Computed values

## N1 Ta1 (space group P-6m2), Bi solute, element-rich limits at μi = μi(pure element) or where a vacancy formation energy reaches zero, other compounds neglected
PBEsol on r²SCAN geometries results
remark: the same calculation in r2SCAN missed its lab check; this route is in doubt
equilibrium activation energy of diffusion by Ta vacancies, from its most stable site (Ta-rich): 6.77 eV
equilibrium activation energy of diffusion by N vacancies, from its most stable site (Ta-rich): 10.25 eV
equilibrium activation energy of diffusion by Ta vacancies, from its most stable site (N-rich): 4.11 eV
equilibrium activation energy of diffusion by N vacancies, from its most stable site (N-rich): 18.26 eV